a-Si2N2O, reaction Si-O + CH3OH → Si-OCH3 + H-O of one molecule with one Si-O bond, for one 1.63 Å Si–O bond selected for low transition-state energy, attacked Si coordinated by 3 O and 1 N, leaving O by 2 Si, Si–O–Si angle 122° | r2SCAN+rVV10 (remark: barely checked against measurements; a learned potential made the glass; probably about 0.2 eV too low, to judge by coupled cluster on molecules; the attacked bond doesn't fully break) | transition-state energy (relative to the free gas and the empty glass): -0.12 eV | activation barrier (from the molecule's lowest state beside the bond): 0.58 eV
amorphous SiCN:H with a hydrogen content of 21 at.% (simulation cell Si46N32C26H28), reaction Si-H + HBr → Si-Br + H2 of one molecule with one Si-H bond, lowest among the bonds of this kind examined | r2SCAN+rVV10 (remark: barely checked against measurements; the glass is a bond-switching model; this glass's gap and easiest reactions may be those of defects; probably about 0.2 eV too low, to judge by coupled cluster on molecules; the molecule may have easier ways to react) | transition-state energy (relative to the free gas and the empty glass): 0.03 eV
hydroxylated rutile SnO2(110) (4.7 terminal OH nm⁻², 4.7 bridging OH nm⁻²), reaction O-H* + SnCl2 → O-SnCl* + HCl (first ligand exchange), in-plane supercell area 1.29 nm² | HSE06-D3(BJ)//r2SCAN+rVV10 (remark: r2SCAN+rVV10 missed its lab check on barriers; a lower path may exist; sensitive to the slab's thickness) | transition-state energy (relative to the separated reactants): -0.52 eV | reverse barrier (from the adsorbed products): 0.18 eV
a-Al2SiO5, reaction Al-O + NH3 → Al-NH2 + H-O of one molecule with one Al-O bond, attack on the Al of one AlO4 unit, at a 1.72 Å bond selected for a low-lying TS and product, leaving O shared by 2 Al at an angle of 169° | r2SCAN+rVV10 (remark: barely checked against measurements; a learned potential made the glass; other bonds change too; probably about 0.2 eV too low, to judge by coupled cluster on molecules; the search is unsure in glasses with a metal; the attacked bond doesn't fully break) | transition-state energy (relative to the free gas and the empty glass): -0.39 eV
a-SiOCN containing 11 at.% H (Si40O40N18C10H14 cell), reaction Si-O + HCl → Si-Cl + H-O of one molecule with one Si-O bond, attack on the Si of one SiO4 unit, at a 1.63 Å bond selected for a low-lying TS and product, leaving O shared by 2 Si at an angle of 144° | PBE0-D3(BJ) on r2SCAN+rVV10 geometries (remark: barely checked against measurements; the glass is a bond-switching model; probably about 0.2 eV too low, to judge by coupled cluster on molecules) | transition-state energy (relative to the free gas and the empty glass): 0.41 eV | activation barrier (from the molecule's lowest state beside the bond): 0.97 eV
a-GeS2, reaction Ge-S + H2S → Ge-SH + H-S of one molecule with one Ge-S bond, one bond selected for low E_product, r = 2.42 Å, θ(Ge–S–Ge) = 89°, nearest neighbors of attacked Ge: 2 S, of leaving S: 2 Ge | r2SCAN+rVV10 (remark: barely checked against measurements; a learned potential made the glass; probably about 0.2 eV too low, to judge by coupled cluster on molecules; leaves out any barrier to the bond's final parting) | transition-state energy (relative to the free gas and the empty glass): 0.82 eV | activation barrier (from the molecule's lowest state beside the bond): 0.44 eV
Si30C10O55H30 supercell representing OSG (SiCOH) with 1 terminal methyl per 3 Si, reaction Si-O + H2S → Si-SH + H-O of one molecule with one Si-O bond, 3-bond average, typical sites | r2SCAN+rVV10 (remark: barely checked against measurements; the glass is a bond-switching model; probably about 0.2 eV too low, to judge by coupled cluster on molecules; at some sites the attacked bond doesn't fully break) | transition-state energy (relative to the free gas and the empty glass): 2.04 eV | activation barrier (from the molecule's lowest state beside the bond): 2.33 eV
a-SiC:H with 42 at.% H (modeled as Si40C44H60), reaction Si-Si + CH3OH → Si-OCH3 + H-Si of one molecule with one Si-Si bond, 3-bond average, typical sites | rev-vdW-DF2 on r2SCAN+rVV10 geometries (remark: barely checked against measurements; the glass is a bond-switching model; probably about 0.2 eV too low, to judge by coupled cluster on molecules; many such bonds gave no path) | transition-state energy (relative to the free gas and the empty glass): 2.74 eV | activation barrier (from the molecule's lowest state beside the bond): 1.59 eV
a-InGaZnO4, reaction Ga-O + H2O → Ga-OH + H-O of one molecule with one Ga-O bond, one reaction site chosen for a low transition state: 1.91 Å bond, attacked Ga 5-fold coordinated by O, leaving O linked to 2 Ga and 1 In, making angles of 104° and 105° with the bond | r2SCAN on r2SCAN+rVV10 geometries (remark: barely checked against measurements; a learned potential made the glass; other bonds change too; probably about 0.2 eV too low, to judge by coupled cluster on molecules; the search is unsure in glasses with a metal; a higher saddle may lie on the way) | transition-state energy (relative to the free gas and the empty glass): -0.06 eV
OH-terminated amorphous Ta2O5 (4.7 OH/nm²), reaction O-H* + AlCl3 → O-AlCl2* + HCl (first ligand exchange), in-plane supercell area 1.27 nm² | r2SCAN+rVV10 (remark: this method missed its lab check on barriers; a higher saddle may lie on the way; one patch of a glass that a learned potential made) | transition-state energy (relative to the separated reactants): -1.71 eV | reverse barrier (from an intermediate): 0.59 eV
amorphous La2Si2O7, reaction Si-O + NH3 → Si-NH2 + H-O of one molecule with one Si-O bond, mean over 2 typical bonds | r2SCAN+rVV10 (remark: barely checked against measurements; a learned potential made the glass; probably about 0.2 eV too low, to judge by coupled cluster on molecules; the search is unsure in glasses with a metal; at some sites the attacked bond doesn't fully break; a higher saddle may lie on the way; at some sites it includes a lasting rearrangement of the glass) | transition-state energy (relative to the free gas and the empty glass): 2.09 eV
a-GeSe2, reaction Se-Se + H2S → Se-SH + H-Se of one molecule with one Se-Se bond, at one 2.36 Å bond picked as typical, with the attacked Se bonded to 1 Ge and 1 Se, and the leaving Se to 1 Se and 1 Ge at an angle of 101° to the bond | r2SCAN+rVV10 (remark: barely checked against measurements; a learned potential made the glass; other bonds change too; probably about 0.2 eV too low, to judge by coupled cluster on molecules; the highest of 2 saddles; a higher saddle may lie on the way) | transition-state energy (relative to the free gas and the empty glass): 1.44 eV | activation barrier (from the molecule's lowest state beside the bond): 1.77 eV